Computed values

| Compound | Symmetry | System | Method | Remark | Result | expt. |
|---|---|---|---|---|---|---|
| CdAs₂ | I4₁22 | Sc at the Cd position, sublattice concentration 1/8 | hybrid DFT (HSE06) | - | calculated widest band gap in the vicinity of the Fermi level 0.833 eV; calculated E_LUMO − E_HOMO 0.000 eV | undoped CdAs2 (tetragonal, I4122): band gap = 1.0 eV |
| KCdBiCl₆ | P312 | - | MACE-MPA-0 (machine-learned potential) | without LO-TO splitting | highest Γ-point phonon frequency 237 cm^-1 | - |
| Pd2Al | Pnma | Au substituting for Al, 1 in 8 | DFT (r2SCAN) | doubtful: it includes the strain energy of another functional's geometry | substitution energy E_sub 2.41 eV | - |
| (0001) RhPd₃As₈ surface | R3̄ | film 6.9 angstroms in thickness | DFT (PBEsol) | doubtful: the cells may differ in a second way, such as a distortion that only some of them made, so their differences needn't come from the stated change | near-Fermi-level density of states (DOS, window half-width ≈ 0.2 eV) 0.510 states/eV per atom | - |
| Ga8Se3S5 | P1 | Cl substituting for Se (site 1 of 3), 1 in 6 | rVV10 | doubtful: this method may have relaxed the cell to another structure than the given one | calculated widest band gap in the vicinity of the Fermi level 0.703 eV | - |
| L12 TaCo₃ | - | Be at the Co position, sublattice concentration 1/24 | DFT (PBEsol) | - | substitution energy E_sub 0.19 eV | - |
| Ti3TaRu2 | P4/mmm | neutral Ta-on-Ru antisite, 24-atom cell | hybrid DFT (HSE06) | - | near-Fermi-level density of states (DOS, window half-width ≈ 0.4 eV) 0.631 states/eV per atom | - |
| (110) Y₅ScCu₄ surface | P4/mmm | film 7.3 angstroms in thickness | DFT (r2SCAN) | - | workfunction 3.09 eV | - |
| Ti₅MoSe₈ | P1 | well-separated dopants | GFN1-xTB (tight binding) | - | near-Fermi-level density of states (DOS, window half-width ≈ 0.4 eV) 2.292 states/eV per atom | - |
| Tl2PbI4 | C2/m | - | DFT (PBEsol) | - | minimum atomic pair distance r_min 3.182 Å | - |
| La₃Sb₂S | P3̄m1 | - | DFT (PBEsol) | - | ΔEf -1.55 eV/atom | - |
| VNbO₄ | Pbcn | Ni at the vanadium position, sublattice concentration 1/8 | DFT (r2SCAN) | - | near-Fermi-level density of states (DOS, window half-width ≈ 0.4 eV) 0.189 states/eV per atom; spin polarisation near the Fermi level 98.13 %; cell spin magnetic moment 15 μ_B; largest local spin magnetic moment μ_spin 1.626 μ_B | - |
| Cr₂MoCo₅ | Cmmm | - | DFT (PBEsol) | doubtful: the cell and its end members may not have kept one structure | mixing enthalpy with respect to Cmmm Cr₃Co₅ and Cmmm Mo₃Co₅ 29.32 meV per atom | - |
| Ba₂ZnSn | P2₁/m | Sb at the Sn position, sublattice concentration 1/8 | DFT (r2SCAN) | - | length of lattice vector a 7.054 Å; b lattice parameter 4.841 Å; length of lattice vector c 9.509 Å; average nearest-neighbor distance at the 2-coordinate dopant site 3.080 Å; ΔV_atom/V_atom 0.069 % | - |
| K₂LiSb | Cmcm | - | hybrid DFT (HSE06) | - | calculated widest band gap in the vicinity of the Fermi level 1.369 eV; calculated E_LUMO − E_HOMO 1.369 eV | - |
| (100) Ti₈In surface | I4/mmm | film 8.9 angstroms in thickness | MACE-MPA-0 (machine-learned potential) | - | γ_surf 1.97 J m-2 | - |